DFT results

transition-state theory on rev-vdW-DF2//r2SCAN+rVV10 gives the reaction Mo(NtBu)2(NMe2)2 → Mo(NtBu)(NMe2)2* + NtBu* (Mo(NtBu)2(NMe2)2 = bis(tert-butylimido)bis(dimethylamido)molybdenum) at a full inhibitor layer of bis(dimethylamino)dimethylsilane (bound by SiMe2(NMe2)2 → SiC4H12N* + C2H6N*; 1.3 per nm²) on clean W(110) (1.48 nm² cell, gas at 10 Pa) (remark: not checked against measurements; from a constrained structure, not a true saddle; the inhibitors move aside, over an unknown barrier; with estimated vibrations) a decadic logarithm of the rate coefficient in s⁻¹ for reaction out of the adsorbed state at 250 °C of -39.7.
optB88-vdW//r2SCAN+rVV10 predicts that the reaction MoCp2H2 → C10H11Mo* + H* (by C-H scission; MoCp2H2 = bis(cyclopentadienyl)dihydridomolybdenum) at a full inhibitor layer of acetic acid (bound by AcOH → C2H3O* + O* + ½ H2; 3.9 per nm²), less one molecule per cell, on clean Mo(110) (1.54 nm² cell) (remark: not checked against measurements; a spectator ligand has slipped on or left its metal; no path to this product was searched; the inhibitors move aside, over an unknown barrier) has a reaction energy with the products still adsorbed, referenced to the separated reactants of -1.24 eV.
DFT (r2SCAN) gives an O atom (bonded to 1 In, 1 Ga and 2 Zn; 3.30 Å from the defect) at interstitial H (charge -1; as H on metal; nearest metals Ga at 1.7 Å, Zn at 1.8 Å, Zn at 2.6 Å, In at 3.0 Å and Ga at 3.1 Å) in InGaZnO4 quenched into the amorphous state at 270 K ps⁻¹ (remark: such values missed their lab check; a learned potential made the glass; usually not the lowest form at this charge) a NQCC C_Q for ¹⁷O of -1.97 MHz and a η_Q of 0.66.
ωB97X-D3(BJ) gives the product complex of the gas-phase ligand exchange Cu(dmap)2 + AlH3 → CuH(dmap) + AlH2(dmap) (doublet; dmap: 1-dimethylamino-2-propoxide) an entropy minus the summed entropies of the isolated reactants, all at 1 bar and 298 K of -164.0 J/(mol K), a d(Cu–Al) of the additional bond between the reactants of 2.60 Å, a bond order (Mayer) of the additional Cu···Al bonding interaction between the reactants of 0.21, a d(Cu–H) of the additional bond between the reactants of 1.68 Å, a bond order (Mayer) of the additional Cu···H bonding interaction between the reactants of 0.47 and a d(O–Al) of the additional bond between the reactants of 1.85 Å.
RPBE//r2SCAN+rVV10 predicts that the etch step (*O)3SiF + HF(g) + HF(g) → (*O)2SiF2 + *OH + HF(g) (HF breaking the Si-O back bond, with a second HF as the proton's relay) on amorphous SiO2 surface with 1.4 free OH/nm² (at the Si that starts bonded to F at 1.58, O at 1.62, O at 1.64 and O at 1.66 Å, whose 1.66 Å bond breaks, 1.45 nm² cell) (remark: not checked against measurements; one patch of a glass that a learned potential made; one site of one small amorphous model; the surface is metastable, as it has a lower form) has an E(separated products) − E(separated reactants) of -1.32 eV, a ΔE_rxn (separated reactants → separated products, best site found) of -1.37 eV, a ΔE (separated reactants → adsorbed products) of -1.37 eV and an energy required to desorb the volatile reaction product of 0.06 eV.
LAK on r2SCAN geometries gives a Zn atom (neighbours O at 1.93, 1.94 and 2.04 Å; H at 1.64 Å; nearest metal In at 2.75 Å; 1.64 Å from the defect) at an O vacancy holding one H (charge -1; as H on metal; the missing O was bonded to 3 In and 1 Zn; nearest metals In at 1.9 Å, Zn at 2.3 Å, In at 2.3 Å, In at 2.5 Å and In at 3.7 Å) in amorphous mixed oxide of indium, gallium and zinc in the atomic proportions 5:1:3 (remark: such values missed their lab check; a learned potential made the glass; it may ionize in a larger cell; metals trap two of the electrons, and in HSE06 such forms are almost never as stable as charge +1) a ⁶⁷Zn C_Q of 15.9 MHz and a η_Q of 0.41.
PBEsol ΔSCF on r2SCAN+rVV10 geometries predicts that an O atom (bonded to C, and to Ta of the surface) of intact adsorbed acetic acid on clean, distorted cubic TaN(100) surface (coverage 0.65 per nm²) (remark: its lab check passed, but had no case like this; the thin slab distorts; the surface is metastable, as it has a lower form; the slab is probably too thin, so it may be 0.4 eV off; at best metastable, as a reacted form is lower) has an O 1s binding energy (referenced to the Fermi level, calibrated to one measured line) of 531.85 eV.
ωB97M-V/C-PCM//B3LYP-D4 predicts that the cleavage of the Si–Si bond in the Si cluster model Si(SiH3)2F-SiH3 by aqueous OH⁻ (3 further explicit waters, etchant at 1 mol/L, associative path) (remark: this method missed its lab check) has a ΔG of the reactant complex vs. separated reactants (25 °C) of 15.7 kJ/mol, a Gibbs free energy of the first intermediate (adduct) relative to the separated reactants at 25 °C of -20.2 kJ/mol, a ΔG(IM2) relative to isolated reactants (bond cleaved, new group on central atom, T = 25 °C) of 0.1 kJ/mol, a relative Gibbs energy of the third transition state (hydrogen transfer, 25 °C, separated reactants = 0) of -0.8 kJ/mol and a relative free energy of the product complex (PC) at 25 °C, with the sum of the isolated reactants set to zero of -107.8 kJ/mol.
HISS predicts that La on Hf's site next to interstitial H in monoclinic HfO2 in P21/c (net spin 1 μB at charge -1 and 0 μB at charge -2, in a metastable form at charge -1) (remark: one charge is never the lowest (negative U); the host also self-traps holes; such values missed their lab check) has a vertical luminescence energy for valence-band hole capture, initial defect charge -2 of 1.30 eV and an optical ionization energy (vertical) for hole detrapping from charge -1 of 5.31 eV.
r2SCAN-D4//ωB97X-D3(BJ) gives the homogeneous gas reaction in which NbCl5 and Zn(C2H5)2 swap ligands to yield Nb(C2H5)Cl4 and Zn(C2H5)Cl (remark: not checked against measurements) a molar reaction enthalpy Δ_rH at T = 298 K of -50.3 kJ/mol.
ωB97M-V//ωB97X-D3(BJ) predicts that gaseous Ti(NEt2)2 (name: bis(diethylamido)titanium) (remark: not checked against measurements) has a vertical IP of 5.64 eV, a first adiabatic ionization energy (cation relaxes to a rearranged structure) of 5.14 eV, an EA (adiabatic) of 0.34 eV and a vertical detachment energy (VDE) of the anion of 0.35 eV.
DFT-PBEsol gives Hf0.5Zr0.5O2 + 3.12 at.% Te (cation basis), orthorhombic Pbca, antipolar (stress-free, one quasi-random Zr16Hf15TeO64 cell) (remark: not checked against measurements) a shortest cell edge in the pseudocubic setting of 5.016 Å, a second-longest pseudocubic lattice parameter of 5.069 Å and a maximum pseudocubic lattice parameter of 5.241 Å.
LAK on r2SCAN geometries gives an O atom (bonded to 3 In at 1.99 to 2.08 Å) in amorphous In-Ga-O with In:Ga = 2:1 (defect-free, quenched sample 1) (remark: such values missed their lab check; a learned potential made the glass) a NQCC C_Q for ¹⁷O of 4.64 MHz.
DFT (r2SCAN) gives vacancy-mediated Cu diffusion in NV in P-6m2 (on V's site, paired with a vacancy of V) (remark: not checked against measurements; a structure wasn't relaxed in its final electronic state; activation energies built on it missed their lab check) a migration barrier within the (001) plane of 2.29 eV, an upper limit on the migration energy for diffusion in all three dimensions of 2.99 eV and an energy of the highest solute–vacancy exchange transition state above the lowest-energy solute–vacancy pair of 1.25 eV.
r2SCAN on r2SCAN+rVV10 geometries gives intact adsorbed MgCp2 on Si(100)-(2×1), with one NH2 and one H on each dimer, and every NH2 on the same side of the row (coverage 0.85 per nm²) (remark: partly dissociated, with a bond stretched by over 18%) a ΔE_vac relative to the adsorbate-free surface of 1.00 eV.
RPBE predicts that diffusion of the Sc vacancy along the coincidence interface of Al3Sc(111) with Ti-terminated TiN(111) (matched at 1:4 surface cells, rotated by 0°, TiN strained by -3.4% and -3.4%) (remark: the same calculation in r2SCAN missed its lab check; an idealized interface) has a segregation energy of the defect from the Al3Sc lattice interior (negative = trapped at the boundary) of 0.14 eV.
PBEsol ΔSCF on r2SCAN+rVV10 geometries predicts that an O atom (in O2; bonded to O, and to Si of the surface; one of 2 alike) of reacted O2 (inserted into a surface Si-Si bond) on Si0.5Ge0.5(100) with all dimers as OH–Si–Ge–H, alternating in orientation along the row (coverage 0.82 per nm²) (remark: not checked against measurements; one random arrangement of the alloy; other products may be lower; less sure, as electrons probably drifted into a level that the hole pulls down) has an oxygen 1s core-electron binding energy shift (ΔCEBE) from O bonded to 2 H in gaseous H2O of -3.87 eV.
r2SCAN+rVV10 predicts that the polar Pca2₁ phase of HfO2 with 6.25 cat.% Mg and compensating vacancies on 3.12% of O sites (stress-free, one quasi-random Hf30Mg2O62 cell) has a Z*(Mg), mean of 2.26 e, a Z*(Hf), mean of 5.13 e and a Z*(O), mean of -2.56 e.
DFT (r2SCAN) predicts that magnesium at the coincidence-lattice interface of molybdenum (110) with the aluminum-terminated (0001) face of α-phase Al2O3 (one solute atom per 0.77 nm², matched at 11:4 surface cells, rotated by 7.1°, Al2O3 strained by 2.4% and -3.9%) (remark: not checked against measurements; an idealized interface, with no sites tried inside the Al2O3; the cell's two interfaces act on each other across the thin layer) has a solute free-surface segregation energy, Mo fracture surface vs bulk Mo substitutional site (negative if favourable) of -2.17 eV.
r2SCAN+rVV10//rev-vdW-DF2 gives the reaction CO* → C* + O* on Si-terminated C54-TiSi2(111) precovered with 13.2 Si per nm² (1.36 nm² cell) (remark: the same calculation in rev-vdW-DF2 missed its lab check on clean surfaces' barriers; the surface itself rearranges; the search may have missed a lower arrangement of the layer) an activation barrier relative to the adsorbed reactant of 0.11 eV, an E_a of the reverse step, with the products adsorbed apart as the reference of 1.77 eV and a transition-state energy relative to the gas-phase reactant of -0.77 eV.
PBE0-D3(BJ)//ωB97X-D3(BJ) gives the gas-phase ion-pair formation e⁻ + MoMe2 → MoMe⁺ + CH3⁻ + e⁻ (remark: not checked against measurements) an E_th (thermochemical, 0 K) of 9.71 eV.
ωB97M-V//r2SCAN+rVV10 predicts that the reaction [C5H7O2]* + HfCpCl3 → Cl* + [C5H7O2]Hf(C5H5)Cl2 (HfCpCl3 = trichloro(cyclopentadienyl)hafnium) at a full inhibitor layer of acetylacetone (enol) (bound by Hacac + NH2* → C5H7O2* + NH3; 3.4 per nm²), less one molecule per cell, on non-crystalline Si3N4 with 4.3 surface NH2 and 4.3 surface NH per square nanometer (1.16 nm² cell) (remark: not checked against measurements; its edge-sharing tetrahedra may be unusually reactive; one patch of a glass that a learned potential made; the slab has a lower form) has an E_TS − E(separated reactants) of 1.15 eV, an energy barrier with respect to the adsorbed state of 2.22 eV, a reaction energy with the products still adsorbed, referenced to the separated reactants of -1.09 eV and a ΔE, separated reactants → separated products of -0.08 eV.
RPBE//r2SCAN+rVV10 gives the reaction BCl3 → BCl2* + Cl* (dissociative adsorption) on clean Cu(111) (0.88 nm² cell) (remark: r2SCAN+rVV10 missed its lab check on barriers) an activation energy with respect to the adsorbed reactant of 0.20 eV, a saddle-point energy relative to the separated reactants of 1.03 eV, an activation energy of the reverse reaction of 0.38 eV and an overall barrier height, largest energy difference between any state and a later, higher one of 1.03 eV.
scalar-relativistic Hartree-Fock gives a single gas-phase pair of neutral As and Mo atoms (lowest electronic state found, classical scattering by the repulsive part of the potential, by centre-of-mass energy) (remark: not checked against measurements) a cross section for momentum transfer at an energy of 100 eV of 4.62 Å², a cross section for momentum transfer at an energy of 300 eV of 2.83 Å², a cross section for momentum transfer at an energy of 1000 eV of 1.50 Å² and a cross section for momentum transfer at an energy of 3000 eV of 0.805 Å².
optB88-vdW//r2SCAN+rVV10 predicts that the reaction SiMe2(tBu)(NMe2) → SiMe2(tBu)* + NMe2* (SiMe2(tBu)(NMe2) = (tert-butyl)(dimethylamino)dimethylsilane) on a-Al2O3 with a surface OH coverage of 7.2 per nm² (1.11 nm² cell) (remark: r2SCAN+rVV10 missed its lab check on barriers; a lower path may exist; one patch of a glass that a learned potential made; other bonds change too; the slab has a lower form) has an energy barrier with respect to the adsorbed state of 2.06 eV and an E_TS − E(separated reactants) of 0.81 eV.
CCSD(T)//ωB97X-D3(BJ) gives the gas-phase dissociative ionization e⁻ + 4-FC6H4NH2 → C6H5FN⁺ (SMILES [NH]c1ccc(F)cc1) + H + 2 e⁻ (parent molecule: 4-fluoroaniline) an E_th (thermochemical, 0 K) of 11.69 eV.
transition-state theory on r2SCAN+rVV10 gives a single Mo adatom on one layer of pseudomorphic Al on Ru(0001) (remark: not checked against measurements; functionals disagree on its spin; the added element's arrangement is assumed) a hop frequency per pathway in the easiest direction at 25 °C of 7.3e+08 s⁻¹, a hop frequency per pathway in the easiest direction at 100 °C of 3.9e+09 s⁻¹, a hop frequency per pathway in the easiest direction at 250 °C of 2.6e+10 s⁻¹ and a hop frequency per pathway in the easiest direction at 400 °C of 7.5e+10 s⁻¹.
detailed balance with unit sticking on r2SCAN+rVV10//rev-vdW-DF2 gives SiHF3 adsorbed on Si-terminated CoSi2(111) (remark: the same calculation in rev-vdW-DF2 missed its lab check on binding energies) a lg(k_des/s⁻¹) at T = 200 °C of 13.2, a lg(k_des/s⁻¹) at T = 300 °C of 13.4 and a lg(k_des/s⁻¹) at T = 400 °C of 13.5.
BEEF-vdW on rev-vdW-DF2 geometries predicts that an ordered monolayer of the carboxylic acid C12H24O2 (R-COOH → RCOO* + H*, R = undecyl, H* on a surface anion) on bare (001) surface of the monoclinic polymorph of WO3 (3.69 molecules per nm², 2 per cell) (remark: this kind of calculation missed its lab check; such changes were mostly too negative; protons moved, so the layer isn't quite the equation's product) has a WF shift vs. uncoated substrate (flat-band vacuum-level step) of -1.96 eV.
PBEsol + non-self-consistent spin-orbit coupling on rescaled r2SCAN geometries gives a free-standing 1.14 nm thick (001) film of TaP in I41md (8 atomic layers, unlike faces with the top one Ta-terminated, 300 K, current along the more conductive in-plane <100> axis) (remark: not checked against measurements; functionals differ widely on its moments) a G_ball/W (ΔE_F = -0.2 eV) of 7.80 G₀/nm, a G_ball/W (ΔE_F = -0.1 eV) of 9.28 G₀/nm, a G_ball/W (ΔE_F = +0.1 eV) of 8.55 G₀/nm and a G_ball/W (ΔE_F = +0.2 eV) of 7.00 G₀/nm.
B2GP-PLYP-D3(BJ)//ωB97X-D3(BJ) predicts that gas-phase dissociative attachment (e + AlCl(OH) → OH + AlCl⁻) (remark: not checked against measurements) has an E_th (thermochemical, 0 K) of 3.33 eV.
LC-ωPBE-D3(BJ)/SMD//B3LYP-D4 gives the aqueous cleavage of the Si-Si bond of Si(OH)-Si at a corner of a ten-atom cage cut from silicon and capped with H, as on a (111) face (a cluster model of silicon) by HF (3 further explicit waters, etchant at 1 mol/L, associative path) (remark: this method missed its lab check; the change with temperature is unreliable; rough, as its top isn't a saddle) a log10 k (Eyring, per bond, k in s⁻¹, 80 °C, 1 M etchant) of -4.7.